First-principles data

Task: estimate the GGA-PBE result for AgCoO2 in P4/mmm (remark: not the ground state).
Answer: magnetic moment per atom 0.78 μ_B/atom